## ZrCu2Ca2S5 in C2/m, no. 12
r²SCAN results
modulus of rigidity: 32.2 GPa
Young's modulus E: 82.5 GPa
negative ratio of transverse to axial strain: 0.28
density ρ: 3.93 g/cm³
bulk modulus under hydrostatic loading: 60.3 GPa
universal anisotropy index A^U: 1.1

## Zr2Si2SeS in P4mm, no. 99
r²SCAN results
remark: metallic, and in good metals electrons carry most of the heat
bulk/shear modulus ratio: 1.46
longitudinal elastic wave velocity (v_l): 6.26 km s⁻¹
transverse sound velocity: 3.75 km s⁻¹
average elastic wave velocity v_m: 4.14 km s⁻¹
Debye temp.: 471 K
lower limit of lattice thermal conductivity: 1.1 W/mK

## Ru2AmBiO7 in Imma, no. 74
r²SCAN results
m(Am): 5.22 μ_B

## Pd2La5O12 in C2/m, no. 12
r²SCAN results
d ln M/d ln V: 0.21
bulk modulus under hydrostatic loading: 134 GPa

## WMnIr2 in P4/mmm
r²SCAN results
Drude plasma frequency: 5.72 eV
root-mean-square Fermi velocity: 5.60 ×10⁵ m/s
ρ_0λ product: 9.28 ×10⁻¹⁶ Ω m²
min. plasma freq.: 5.70 eV
maximum plasma frequency: 5.77 eV
resistivity–mean free path product along the best axis: 8.97 ×10⁻¹⁶ Ω m²

## TlYCl6 in R-3
r2SCAN+rVV10 results
minimum Tl–Cl interatomic distance: 2.60 Å
minimum Y–Cl interatomic distance: 2.65 Å

## Zn5AgNi2Mg2 in P4/mbm, no. 127
r²SCAN results
abs(C_Q) for Ni: 4.24 MHz
highest-frequency Ni NQR line: 2.23 MHz
V_zz at the Ag nucleus: -1.30 ×10²¹ V/m²
silver electric field gradient (EFG) asymmetry parameter: 0.00

## Y5Ca in P-62m, no. 189
r²SCAN results
average net Bader charge per Ca atom: 1.09 e
average net Bader charge per Y atom: -0.19 e

## In2CuLa2 in C2/m, no. 12
r²SCAN results
ε_1 at 633 nm: -0.14
imaginary dielectric function ε_2(633 nm): 19

## VRb2Cl4F in P4/mmm, no. 123
r2SCAN+U+rVV10 results
n(Rb 4p) per atom summed over filled states: 6.0
Rb 4p-band center vs. VBM (occupied states): -9.12 eV
n(V 3d) per atom summed over filled states: 3.1
V 3d-band center vs. VBM (occupied states): -1.69 eV
n(Cl 3p) per atom summed over filled states: 5.6
Cl 3p-band center vs. VBM (occupied states): -1.97 eV

## K2Fe2O7B2 in P321, no. 150
HSE06 results
maximum absolute site-projected moment within Fe spheres: 3.75 μ_B
maximum absolute site-projected moment within O spheres: 0.10 μ_B

## AlAg3 in Imm2, no. 44
r²SCAN results
cell volume per atom: 16.7 Å^3/atom

## VHfCl6 in P-31c, no. 163
r2SCAN+U+rVV10 results
unsigned on-site spin magnetic moment (V, w/ SOC): 2.46 μ_B

## SnInPtCa in C2/m, no. 12
r²SCAN results
bulk modulus K: 77 GPa

## SnGaAsO6 in P-31c, no. 163
HSE06 results
theoretical smallest direct gap: 3.17 eV
theoretical band gap with SOC: 3.13 eV
theoretical minimum vertical band gap in the presence of SOC: 3.17 eV

## Ti2Cr2GaS8 in Imm2, no. 44
r²SCAN results
magnetization: 0.33 T
spin polarisation P(E_F): 61 %